LAK on r²SCAN geometries run on amorphous In-Ga-Zn oxide (In:Ga:Zn = 1:4:1), O atom (bonded to 1 In, 2 Ga and 1 Zn; 2.52 Å from the defect) at interstitial H (charge -1; as H on metal; nearest metals Zn at 1.8 Å, In at 1.9 Å, Ga at 2.9 Å, Zn at 2.9 Å and In at 3.1 Å) (remark: such values missed their lab check; a learned potential made the glass; usually not the lowest form at this charge) finished: ¹⁷O quadrupole coupling constant (C_Q) = 2.17 MHz
LAK on r²SCAN geometries run on amorphous GaZnO_x (Ga/Zn = 5/1), Ga atom (bonded to 4 O; 2.84 Å from the defect) at an O vacancy (charge +2; the missing O was bonded to 3 Ga and 1 Zn; nearest metals Ga at 1.9 Å, Ga at 2.3 Å, Zn at 2.5 Å, Ga at 2.8 Å and Ga at 3.0 Å) (remark: such values missed their lab check; a learned potential made the glass; includes a lasting rearrangement of the glass) finished: ⁷¹Ga quadrupole coupling C_Q (eQV_zz/h) = 14.8 MHz